## Ga2 Hg1 Po4 [I-42m]
DFT-PBEsol results
formation energy: -0.1 eV per atom

## Ge2 Hf1 Sb2 Sc1 [Imma]
DFT-r2SCAN results
formation energy: -0.5 eV per atom

## Hg2Zn4S2Te3Se [Cm]
optPBE-vdW results
remark: doubtful: it includes the strain energy of another functional's geometry
formation energy: -0.4 eV per atom

## Cd1 H10 K6 Zn1 [I-42m]
PBEsol+D3 results
formation energy: -0.3 eV per atom